Task: estimate the r2SCAN result for an O atom (bonded to 1 In and 3 Zn; 2.71 Å from the defect) at an O vacancy (charge 0; the missing O was bonded to 1 In, 1 Ga and 2 Zn; nearest metals Ga at 1.5 Å, In at 1.9 Å, Zn at 2.2 Å, Zn at 2.5 Å and In at 3.5 Å) in a-InGaZnO4 model prepared by cooling at 270 K/ps (remark: such values missed their lab check; a learned potential made the glass).
Answer: ¹⁷O quadrupole coupling C_Q (eQV_zz/h) 1.81 MHz and asymmetry parameter η of the electric field gradient tensor 0.21

Task: estimate the transition-state theory on r2SCAN+rVV10 result for the reaction O-H* + MoO2Br2 → O-MoOBr2(OH)* on TiN(111), with a full layer of O in the places of the next N, and H on one O in three (0.93 nm² cell, gas at 10 Pa) (remark: this method missed its lab check on sticking probabilities; crowded by its periodic images; the adsorbed molecule is an ion; the product can fall back, so it assumes a further step that takes 1 s).
Answer: log₁₀ of the net reaction rate per surface site (s⁻¹) at 150 °C, side reactions ignored 2.1, log₁₀ of the net reaction rate per surface site (s⁻¹) at 250 °C, side reactions ignored 0.3, log₁₀ of the net reaction rate per surface site (s⁻¹) at 350 °C, side reactions ignored -2.0 and log₁₀ of the net reaction rate per surface site (s⁻¹) at 450 °C, side reactions ignored -3.6

Task: estimate the B3LYP-D4/C-PCM result for the first intermediate in the aqueous cleavage of the Si-N bond of Si(CH3)(NH2)2-NHSiH3 (a cluster model of SiCN) by water (3 further explicit waters, in pure water, associative path; at this point: adduct).
Answer: Si–N(leaving group) distance 1.746 Å, Si–O bond distance (new bond) 1.766 Å and entering group–reaction centre–leaving group bond angle 93 deg

Task: estimate the scalar-relativistic r2SCAN result for an isolated system of one neutral silicon atom and one neutral cobalt atom (lowest electronic state found).
Answer: E_HOMO at R = 1.8 Å -4.72 eV and E_HOMO at R = 2 Å -4.86 eV

Q: What does LAK + defect scattering theory give for a substitutional Pb atom (Pb(Ta)) in tantalum (Ta) in Im-3m, no. 229?
A: The residual resistivity increase per at.% of defects, dilute limit is 8.31 μΩ cm per at.%.

Task: estimate the ωB97M-V//ωB97X-D3(BJ) result for dissociative electron capture by gaseous CHClBrI to give CHClBr⁻ and atomic iodine (remark: not checked against measurements).
Answer: thermodynamic energy threshold E_thr at 0 K 0.29 eV

Task: estimate the HSE06+rVV10 on r2SCAN+rVV10 geometries result for one Nb atom on free-standing monolayer 1H-MoSe2 with two Se vacancies, one in each face and as close as they can be (where it lands, in a periodic sheet of 79 atoms).
Answer: ε_HOMO relative to E_vac on the atom's side -5.20 eV and LUMO energy relative to the vacuum level on the atom's side -4.06 eV

Q: What does PBEsol give for Mg on Al's site in L12 Al3Sc in Pm-3m (remark: not checked against measurements)?
A: The Ω_rel is 5.7 Å^3, the lower bound over defect orientations of the formation energy change per unit tensile biaxial strain in the (001) plane is -54 meV/%, the maximum dE_f/dε over defect orientations for biaxial tensile strain in the (001) plane is -50 meV/%, the rate of change of the formation energy with uniaxial-stress tensile strain along [100], lowest value over orientations is -22 meV/% and the strain derivative of the defect formation energy for uniaxial stress along [100] (tensile strain positive), maximum over defect orientations is -19 meV/%.

Q: What does optB86b-vdW give for a bilayer van der Waals heterostructure of ZrS2 on GaSe in the antiparallel AbbA CbA configuration (sites lettered from the bottom, anions in capitals, strained to a common lattice) (remark: not checked against measurements)?
A: The potential step ΔV (upper minus lower vacuum) is -76.3 mV, the interlayer shear mode of rigid layers is 17.6 cm⁻¹ and the interlayer breathing mode of rigid layers is 32.9 cm⁻¹.

Q: What does r2SCAN ΔSCF on r2SCAN+rVV10 geometries give for a Cl atom (bonded to Al) of intact adsorbed AlCl3 on bare RuAl(110) (coverage 1.00 per nm²) (remark: not checked against measurements; at best metastable, as a reacted form is lower)?
A: The Cl 2p3/2 core-level shift (CLS) from Cl bound to Al in gas-phase AlCl3 after conversion to the vacuum scale by adding the adsorbate-free surface's work function is -3.16 eV, the ΔBE_initial(Cl 2p3/2) vs. Cl bonded to Al in AlCl3(g), with Φ of the adsorbate-free surface added is -0.57 eV and the Cl 2p3/2 BE shift due to final-state effects, referenced to Cl bound to Al in AlCl3 vapor (WF of the adsorbate-free surface added to the BE) is -2.59 eV.

Q: What does transition-state theory on HSE06-D3(BJ)//r2SCAN+rVV10 give for methoxo(methyl)bis(methylcyclopentadienyl)hafnium adsorbed on OH-terminated amorphous Al2O3 (7.2 OH nm⁻²) (2.22 nm² cell, gas at 10 Pa) (remark: not checked against measurements; includes a rearrangement of the surface; one patch of a glass that a learned potential made; the slab has a lower form)?
A: The log10(θ) at adsorption-desorption equilibrium for the intact molecule, 250 °C, reactions ignored is -5.5.

Task: estimate the scalar-relativistic r2SCAN result for an isolated pair of neutral Li and K atoms (lowest electronic state found, the interaction energy over the bare nuclei's repulsion) (remark: not checked against measurements).
Answer: screening function χ at an internuclear separation of 1.2 Å 0.0185, screening function χ at an internuclear separation of 1.3 Å 0.0141, screening function χ at an internuclear separation of 1.4 Å 0.0108, screening function χ at an internuclear separation of 1.5 Å 0.00853, screening function χ at an internuclear separation of 1.6 Å 0.00685 and screening function χ at an internuclear separation of 1.8 Å 0.00461